Calculated properties

Formula	Space group	System	Method	Remark	Result	measured
chromium tantalate (CrTaO4)	Cmmm	-	MACE-MPA-0 (machine-learned potential)	-	lowest zone-centre optic mode frequency (negative when imaginary) 73.76 cm⁻¹	-
SnSi3C4	P-43m	-0.5% uniaxial strain along [111]	DFT-PBEsol	-	lowest zone-centre optic mode frequency (negative when imaginary) 217.4 cm⁻¹	-
Ga2Al3As5	R3m	-	DFT-PBEsol	-	lowest zone-centre optic mode frequency (negative when imaginary) 43.70 cm⁻¹	-
In3GaN4	Cm	-	DFT-PBEsol	-	lowest zone-centre optic mode frequency (negative when imaginary) 84.55 cm⁻¹	-
AsMn2SbO6	R3m	-	MACE-MPA-0 (machine-learned potential)	-	lowest zone-centre optic mode frequency (negative when imaginary) -210.2 cm⁻¹	-
NbZrTaO6	P3m1	-	MACE-MPA-0 (machine-learned potential)	-	lowest zone-centre optic mode frequency (negative when imaginary) 64.08 cm⁻¹	-
Sn3In2O6	I4/mmm	-	DFT-r2SCAN	-	lowest zone-centre optic mode frequency (negative when imaginary) -160.1 cm⁻¹	-
Au2SiP2	Cmcm	-	DFT-r2SCAN	-	lowest zone-centre optic mode frequency (negative when imaginary) -106.4 cm⁻¹	-
TaNbN2	Imm2	-	SevenNet-l3i5 (machine-learned potential)	-	lowest zone-centre optic mode frequency (negative when imaginary) 123.7 cm⁻¹	-
zinc metastannate (ZnSnO3)	Cm	-	rigid-ion Morse (force field)	doubtful: it relaxed to a cell whose proportions differ from the given one's by over 8%	lowest zone-centre optic mode frequency (negative when imaginary) -63.40 cm⁻¹	-
zinc-blende cuprous chloride	F-43m	-0.75% biaxial strain in the (110) plane	GFN1-xTB (tight binding)	-	lowest zone-centre optic mode frequency (negative when imaginary) 218.2 cm⁻¹	-
wurtzite CdSe	P63mc	-	DFT-PBEsol	-	lowest zone-centre optic mode frequency (negative when imaginary) 33.02 cm⁻¹	-
In2GaP3	I-4m2	-3% biaxial strain in the (001) plane	SevenNet-0 (machine-learned potential)	-	lowest zone-centre optic mode frequency (negative when imaginary) 58.09 cm⁻¹	-
HfTiC2	P4/mmm	-	DFT-PBEsol	-	lowest zone-centre optic mode frequency (negative when imaginary) 226.7 cm⁻¹	-
HfSSe	P3m1	-	rev-vdW-DF2	-	lowest zone-centre optic mode frequency (negative when imaginary) 99.36 cm⁻¹	-
B1 cesium chloride	-	+1% uniaxial strain along [110]	DFT-PBEsol	-	lowest zone-centre optic mode frequency (negative when imaginary) 95.58 cm⁻¹; ⟨ε∞⟩ 2.501	unstrained CsCl (Pm-3m): electronic permittivity = 2.63 (290 K)
WTeO6	P4mm	-	DFT-PBE	-	lowest zone-centre optic mode frequency (negative when imaginary) -108.6 cm⁻¹	-
LaIr3Ge2	P6/mmm	-1.5% uniaxial strain along [1-100]	MACE-MPA-0 (machine-learned potential)	-	lowest zone-centre optic mode frequency (negative when imaginary) 44.08 cm⁻¹	-
In4AlSb5	Imm2	-	PET-OMAD-S (machine-learned potential)	-	lowest zone-centre optic mode frequency (negative when imaginary) 34.64 cm⁻¹	-
Zr3Si3N8	C2	-	MACE-MPA-0 (machine-learned potential)	-	lowest zone-centre optic mode frequency (negative when imaginary) 98.35 cm⁻¹	-
ScYAl2O6	P-3m1	-	MACE-MPA-0+D3(BJ) (machine-learned potential)	-	lowest zone-centre optic mode frequency (negative when imaginary) 122.5 cm⁻¹	-
AlBN2	R3m	-	DFT-PBE	-	lowest zone-centre optic mode frequency (negative when imaginary) 304.5 cm⁻¹	-
half-Heusler NiMnSb	F-43m	-	DFT-PBEsol	-	lowest zone-centre optic mode frequency (negative when imaginary) 185.0 cm⁻¹	-
SiGe	Cm	-	MACE-MPA-0 (machine-learned potential)	-	lowest zone-centre optic mode frequency (negative when imaginary) 100.3 cm⁻¹	-
NbTa3Co8	P3m1	-	MACE-MPA-0 (machine-learned potential)	-	lowest zone-centre optic mode frequency (negative when imaginary) 62.38 cm⁻¹	-
BaZrO2	R3m	-	SevenNet-0 (machine-learned potential)	-	lowest zone-centre optic mode frequency (negative when imaginary) 61.49 cm⁻¹	-
NiV2	Fm-3m	-	SevenNet-l3i5 (machine-learned potential)	-	lowest zone-centre optic mode frequency (negative when imaginary) 102.3 cm⁻¹	-
indium(III) antimonide-I	-	-1% biaxial strain in the (111) plane	PET-OMat-S (machine-learned potential)	-	lowest zone-centre optic mode frequency (negative when imaginary) 163.5 cm⁻¹	-
Si2CGe	Pmm2	-	DFT-PBE	-	lowest zone-centre optic mode frequency (negative when imaginary) 157.5 cm⁻¹	-
marcasite-type iron diselenide	-	+2% biaxial strain in the (010) plane	SevenNet-l3i5 (machine-learned potential)	-	lowest zone-centre optic mode frequency (negative when imaginary) 122.5 cm⁻¹	-
θ-CuGa2	-	+4.5% biaxial strain in the (001) plane	PBE+D3(BJ)	-	lowest zone-centre optic mode frequency (negative when imaginary) 68.55 cm⁻¹	-
Cu3Sn2Sb2	Cm	-	PET-OMat-S (machine-learned potential)	-	lowest zone-centre optic mode frequency (negative when imaginary) 54.27 cm⁻¹	-